formula & symmetry & system & method & remark & result \\
\hline
Hf2GeSi3N8 & Pm & - & PET-OMAD-S (machine-learned potential) & - & incompressibility 190 GPa \\
magnesium monosulfide (10-10) & No. 186 & 6.9 Å film & PBEsol & - & ionization energy 6.24 eV \\
AuCdSb (110) & No. 216 & 11.8 Å film & PBE & - & average nearest-neighbour interatomic distance 2.843 Å; film thickness measured between the outermost atomic centers 9.682 Å; shortest nearest-neighbor distance 2.777 Å \\
α-cristobalite-like CO2 & P41212 & (001) surface, 12.7 Å film & r2SCAN+D3(BJ) & - & ionization energy 9.43 eV \\
BaMg$_4$Si$_3$ & No. 123 & H$_{\mathrm{i}}^{0}$, 32-atom cell & vdW-DF & - & near-Fermi-level density of states (DOS, window half-width ≈ 0.4 eV) 0.176 states/eV per atom \\
Ti3CN2 & Immm & (001) surface, 4.5 Å film & PBE & - & workfunction 3.18 eV \\
NaBaSrO6Cl & F-43m & Li substituting for Na, 1 in 4 & PBE0@PBE & doubtful & calculated largest gap near E$_F$ 3.644 eV \\
SnSi$_3$Ge$_4$ & No. 215 & - & PET-OMAD-S (machine-learned potential) & - & transverse wave speed c$_T$ in a polycrystalline solid 2.746 km/s; θ$_D$^el 321.2 K \\